formula; space group; theory; net moment [μB per atom]
VW11Pb; I4/mmm; r2SCAN; 0.00
β-AgI; -; r2SCAN+rVV10; 0.00